At the r²SCAN level, ScPdSi (P63/mmc) shows a Drude plasma energy (mean over directions) of 5.367 eV, a Drude plasma energy (in the basal plane) of 4.083 eV, a Drude plasma energy (along c) of 7.284 eV, a resistivity times mean free path, ρλ (mean over directions) of 11.80 10⁻¹⁶ Ω m², a resistivity times mean free path, ρλ (in the basal plane) of 20.44 10⁻¹⁶ Ω m² and a resistivity times mean free path, ρλ (along c) of 6.393 10⁻¹⁶ Ω m². At the r²SCAN level, triclinic In<sub>2</sub>LuAlSe<sub>4</sub>S<sub>2</sub> (P1, #1) shows a volume of 24 Å³/atom. According to G0W0+BSE, orthorhombic Ca<sub>2</sub>SiGeO<sub>6</sub> (Pmc2<sub>1</sub>, #26) has a refractive index at 589 nm with excitons of 1.778. According to HSE, rhombohedral In<sub>5</sub>Ga<sub>2</sub>N<sub>3</sub>As<sub>4</sub> (R3m, #160) has a density of states within about 0.4 eV of the Fermi level of 0.088 states/eV per atom.